CdZn3O4 (space group Amm2) by DFT-LDA -> formation energy -1.4 eV per atom
rhombohedral Sb2Te3 (antimony telluride) (space group R-3m, No. 166), neutral tellurium monovacancy (6-fold site), 35-atom supercell, Te-rich conditions by SevenNet-0+D3(BJ) (machine-learned potential) -> formation energy 1.1 eV
rhombohedral Cu3TaSe3S (space group R3m, No. 160) by GGA-PBE -> static dielectric constant 7
trigonal Si3Ge2Sn (space group P3m1, No. 156) by GGA-PBE -> density of states within about 0.4 eV of the Fermi level 0.097 states/eV per atom
tetragonal ordered Na2S0.5Se0.5 (space group P4/mmm, No. 123), (101) face, thickness t = 3.8 Å by r²SCAN -> ionization energy 4.1 eV
monoclinic LiSbSe2 (space group P21/m, No. 11), germanium substitutional on antimony, doped with 12.5% germanium by GGA-PBE -> lattice constant a 5.672 Å, lattice constant b 5.672 Å, lattice constant c 5.971 Å, mean distance from the doped site to its 4 nearest neighbours 2.718 Å, change in volume per atom -2.970 %
NaLiSb2Se4 (space group Cm), (010) surface, 5.7 Å film by DFT-LDA -> ionization energy 5.1 eV
zinc blende gallium antimonide, tellurium substitutional on antimony, 1 in every 16 substituted by GGA-PBEsol -> lattice constant a 6.140 Å, mean distance from the doped site to its 4 nearest neighbours 2.750 Å, change in volume per atom 1.404 %